C₃≡Si• centre near the nitrided SiO₂/4H-SiC interfaces on the polar faces, 0.7 Å into the 4H-SiC from interface 1, the Si face, (0001), of 4H-SiC against nitrided SiO2, total charge +1, reaction: Si-H + H in a bond of the channel → bare Si + H2 / HSE06 (remark: one path at one site in one model; the bonds that change differ from those named; this method missed its lab check) / energy of the initial state relative to the neutral dangling bond alone, H2 in the gas and a hole at the valence edge of 4H-SiC: -1.20 eV / energy of the transition state relative to the neutral dangling bond alone, H2 in the gas and a hole at the valence edge of 4H-SiC: -0.56 eV / energy of the final state relative to the neutral dangling bond alone, H2 in the gas and a hole at the valence edge of 4H-SiC: -1.67 eV